Computed values

Formula	Case	Theory	Remark	Result
CCHC* → CHC* + C* on O/Rh(211) (O precoverage = 19.7 nm⁻²)	1.07 nm² cell	harmonic transition-state theory on r2SCAN+rVV10//rev-vdW-DF2	the same calculation in rev-vdW-DF2 missed its lab check on clean surfaces' barriers; the surface itself rearranges; the layer rearranges into a higher form than its reference, and a lower one may exist; an adsorbed state may be short-lived; the energy of spin polarization is rev-vdW-DF2's; may include a further rebuilding of the surface; the slab's lower magnetic state isn't used	log10 kb (s⁻¹ per site, unit coverages) at 300 °C -2.1
the reaction NO* → N* + O* on Sc/Si-terminated ScSi(010) (axes c < a < b)	-	harmonic transition-state theory on RPBE//rev-vdW-DF2	-	log10 kb (s⁻¹ per site, unit coverages) at 300 °C -8.3
the reaction CH2CC* → CH2* + C2* on Si/Ti-terminated Ti5Si3(0001)	-	harmonic transition-state theory on optB88-vdW//rev-vdW-DF2	the same calculation in rev-vdW-DF2 missed its lab check on barriers; the program warned about an electronic state; an adsorbed atom has sunk below the surface	log10 kb (s⁻¹ per site, unit coverages) at 300 °C -11.4
reaction Si3H8* → SiH3SiH2* + SiH3* on Ni-terminated δ-Ni2Si(100) (axes b < a < c) precovered with 5.7 Cl per nm²	1.05 nm² cell	harmonic transition-state theory on r2SCAN+rVV10//rev-vdW-DF2	the same calculation in rev-vdW-DF2 missed its lab check on clean surfaces' barriers; the layer rearranges into a higher form than its reference, and a lower one may exist; an adsorbate has partly split; only an estimate, as no saddle converged	log10 kb (s⁻¹ per site, unit coverages) at 300 °C -8.7
splitting of surface-bound AlCl₂ into surface-bound AlCl and Cl on the Al/Co-terminated (110) face of CoAl already carrying 5.5 adsorbed phosphorus atoms per square nanometer	0.91 nm² cell	harmonic transition-state theory on RPBE//rev-vdW-DF2	may include the slab's own magnetism; the saddle has no imaginary mode on a rigid slab; the surface itself rearranges	log10 kb (s⁻¹ per site, unit coverages) at 300 °C 10.9
dissociation of adsorbed CH₃ into adsorbed CH₂ and adsorbed H on the Si-terminated (011) surface of PtSi (b < a < c setting) precovered with 15.8 Si per nm²	1.58 nm² cell	harmonic transition-state theory on rev-vdW-DF2	this method missed its lab check on clean surfaces' barriers; the surface itself rearranges; the layer rearranges into a lower form than its reference; an adsorbed state may be short-lived; the barrier may be too high, as the path starts above the reactants' lowest state; the search may have missed a lower arrangement of the layer	log10 kb (s⁻¹ per site, unit coverages) at 300 °C -4.1
conversion of adsorbed HCHO to adsorbed HCO plus adsorbed hydrogen on Ru(0001) covered beforehand by 1.3 DMPD per nm²	1.59 nm² cell, dmpd: 2,4-dimethylpentadienyl	harmonic transition-state theory on optB88-vdW//rev-vdW-DF2	the same calculation in rev-vdW-DF2 missed its lab check on clean surfaces' barriers; an adsorbed state may be short-lived	log10 kb (s⁻¹ per site, unit coverages) at 300 °C 6.7
reaction AlH(CH₃)₂* → AlH(CH₃)* + CH₃* on Al-terminated Al₃Ti(110) precovered with 3.6 N(CH₃)₂ per nm²	1.4 nm² cell	harmonic transition-state theory on RPBE//rev-vdW-DF2	the layer rearranges into a higher form than its reference, and a lower one may exist; the saddle has no imaginary mode on a rigid slab	log10 kb (s⁻¹ per site, unit coverages) at 300 °C 6.9
surface reaction SiIN(CH₃)₂_ads → SiN(CH₃)₂_ads + I_ads on tetragonal MoSi₂(110) terminated by both Mo and Si atoms	-	harmonic transition-state theory on r2SCAN+rVV10//rev-vdW-DF2	the same calculation in rev-vdW-DF2 missed its lab check on barriers; the saddle has no imaginary mode on a rigid slab	log10 kb (s⁻¹ per site, unit coverages) at 300 °C 11.7
reaction Ti(NH3)CpCl* → Ti(NH3)(Cp)* + Cl* on N/Ti-terminated TiN(100)	-	harmonic transition-state theory on r2SCAN+rVV10//rev-vdW-DF2	the same calculation in rev-vdW-DF2 missed its lab check on barriers; a lower minimum than the products' lies just after the saddle	log10 kb (s⁻¹ per site, unit coverages) at 300 °C 13.1
splitting of CHN(C)CHCHN* into CHCHN* + CHNC* on the mixed cobalt/silicon-terminated CoSi₂(110) surface	-	harmonic transition-state theory on rev-vdW-DF2	this method missed its lab check on barriers; the barrier may be far too high, as the path may not begin at the reactant's lowest pose	log10 kb (s⁻¹ per site, unit coverages) at 300 °C 2.5
reaction Mo(PhEt)2* + O* → Mo(PhEt)* + cyclo[C(CH2CH3)(O)CHCHCHCHCH]* on Mo(110)	PhEt: ethylbenzene	harmonic transition-state theory on r2SCAN+rVV10//rev-vdW-DF2	the same calculation in rev-vdW-DF2 missed its lab check on barriers; an adsorbate's ring lies on the surface, and has nearly left its metal; the path may rise further; only an estimate, as no saddle converged	log10 kb (s⁻¹ per site, unit coverages) at 300 °C -14.8
conversion of Ta(CH₃)₃(NH₂)Cl₂* + H* to Ta(CH₃)₂(NH₂)Cl₂* + CH₄* on the N termination of ε-TaN(10-11)	-	harmonic transition-state theory on rev-vdW-DF2	this method missed its lab check on barriers; a bond is so stretched that an adsorbate may be little more than its pieces; the barrier may be far too high, as the path may not begin at the reactant's lowest pose; the path may not begin at the reactant's pose; no saddle, as the path falls straight to the products	log10 kb (s⁻¹ per site, unit coverages) at 300 °C -11.0
reaction of adsorbed Al(CH₃)₃ with adsorbed NiCl₂ to form adsorbed Al(CH₃)₃Cl and NiCl on Ni(111)	-	harmonic transition-state theory on RPBE//rev-vdW-DF2	a bond is so stretched that an adsorbate may be little more than its pieces; only an estimate, as no saddle converged	log10 kb (s⁻¹ per site, unit coverages) at 300 °C 9.5
reaction Al(EtCp)(CH3)* → Al(EtCp)* + CH3* on Al/Ru-terminated RuAl(110)	-	harmonic transition-state theory on r2SCAN+rVV10//rev-vdW-DF2	the same calculation in rev-vdW-DF2 missed its lab check on barriers; the slab's lower magnetic state isn't used	log10 kb (s⁻¹ per site, unit coverages) at 300 °C 7.6
reaction Ni(iPr-dad)* → Ni* + iPr-dad* on Al-terminated Ni2Al3(10-11)	iPr-dad: 1,4-diisopropyl-1,4-diazabutadiene	harmonic transition-state theory on r2SCAN+rVV10//rev-vdW-DF2	the same calculation in rev-vdW-DF2 missed its lab check on barriers; the surface itself rearranges; the barrier may be far too high, as the top wasn't joined to the reactant; no saddle, as the path falls straight to the products	log10 kb (s⁻¹ per site, unit coverages) at 300 °C 8.6
reaction [CH3][N]1[SiH]2[N]([CH3])[C]12[CH3]* → [CH3][N]1[Si]2[N]([CH3])[C]12[CH3]* + H* on Co(0001)	-	harmonic transition-state theory on RPBE//rev-vdW-DF2	it probably has a faster way to split	log10 kb (s⁻¹ per site, unit coverages) at 300 °C 10.7; base-10 logarithm of the reactive sticking coefficient at 300 °C 0.0
SiI₃CH₃(ads) → CH₃(ads) + SiI₃(ads) on C54-TiSi₂(131), Si/Ti-terminated, Miller indices referred to axes a < b < c	-	harmonic transition-state theory on optB88-vdW//rev-vdW-DF2	the same calculation in rev-vdW-DF2 missed its lab check on barriers; it probably has a faster way to split; only an estimate, as no saddle converged	log10 kb (s⁻¹ per site, unit coverages) at 300 °C 6.5; base-10 logarithm of the reactive sticking coefficient at 300 °C 0.0
the reaction AlH(CH3)2Cl* + NiCl* → Al(CH3)2Cl* + NiHCl* on Al-terminated NiAl(100)	-	harmonic transition-state theory on rev-vdW-DF2	this method missed its lab check on barriers; further bonds break past the saddle	log10 kb (s⁻¹ per site, unit coverages) at 300 °C 4.7
the reaction Mo(NH3)Br* → MoBr* + NH3* on Mo/N-terminated β-Mo2N(001)	-	harmonic transition-state theory on optB88-vdW//rev-vdW-DF2	the same calculation in rev-vdW-DF2 missed its lab check on barriers; the program warned about an electronic state	log10 kb (s⁻¹ per site, unit coverages) at 300 °C 7.2
Si₃H₈* → SiH₃SiHSiH₃* + H* on Cl-precovered, Si-terminated Mo₃Si(110) (8.9 Cl/nm²)	1.35 nm² cell	harmonic transition-state theory on rev-vdW-DF2	this method missed its lab check on clean surfaces' barriers; the layer rearranges into a higher form than its reference, and a lower one may exist; the saddle has no imaginary mode on a rigid slab; the barrier may be too low, as DFT didn't follow the whole path; the saddle is mainly another motion than the bond's breaking	log10 kb (s⁻¹ per site, unit coverages) at 300 °C -3.2
reaction Al(CH3CH(CH2)CH3)2(MeCp)* → Al(CH3CH(CH2)CH3)(MeCp)* + CH3CH(CH2)CH3* on Al-terminated D023-ZrAl3(110)	-	harmonic transition-state theory on RPBE//rev-vdW-DF2	-	log10 kb (s⁻¹ per site, unit coverages) at 300 °C 3.2; base-10 logarithm of the reactive sticking coefficient at 300 °C -12.5
TaBr* → Ta* + Br* elementary step on the (10-12) facet of TaSi₂ (Si termination, 3.9 Cl/nm² precoverage)	1.53 nm² cell	harmonic transition-state theory on rev-vdW-DF2	this method missed its lab check on clean surfaces' barriers; an adsorbed state may be short-lived; only an estimate, as no saddle converged	log10 kb (s⁻¹ per site, unit coverages) at 300 °C 7.4
reaction Ru(cyclo[CCHCHCHCH])* → Ru* + cyclo[CCHCHCHCH]* on Ru/Si-terminated CsCl-type RuSi(110) precovered with 14.4 Si per nm²	0.97 nm² cell	harmonic transition-state theory on optB88-vdW//rev-vdW-DF2	the same calculation in rev-vdW-DF2 missed its lab check on clean surfaces' barriers; the surface itself rearranges; the layer rearranges into a higher form than its reference, and a lower one may exist; only an estimate, as no saddle converged	log10 kb (s⁻¹ per site, unit coverages) at 300 °C -3.4